[r2SCAN] BaFe8As4 (I4/m, tetragonal): closest Fe–As contact distance = 2.45 Å, Fe–Fe nearest-neighbor distance = 2.45 Å, closest Ba–As contact distance = 3.35 Å
[r2SCAN+U] Ba3YMo2O9 (Cm, monoclinic): closest Mo–O contact distance = 1.91 Å, closest Y–O contact distance = 2.16 Å, closest Ba–O contact distance = 2.86 Å
[r2SCAN] Fe3Pt (Fm-3m, cubic): Fe–Fe nearest-neighbor distance = 2.56 Å, closest Fe–Pt contact distance = 2.56 Å
[r2SCAN] Li6NiH8 (Fm-3m): closest Ni–H contact distance = 1.69 Å, closest Li–H contact distance = 1.97 Å
[r2SCAN] Fr3AlH6 (Fm-3m, cubic): closest Al–H contact distance = 1.78 Å, closest Fr–H contact distance = 2.91 Å
[r2SCAN] SrAg10Al2 (Fmmm, orthorhombic): closest Ag–Al contact distance = 2.70 Å, Ag–Ag nearest-neighbor distance = 2.71 Å, closest Sr–Ag contact distance = 3.33 Å
[r2SCAN] Ir3Zn2 (R-3m, rhombohedral): closest Ir–Zn contact distance = 2.64 Å
[r2SCAN] NiPt3Ga (Cmcm, orthorhombic): closest Pt–Ga contact distance = 2.59 Å, closest Ni–Pt contact distance = 2.61 Å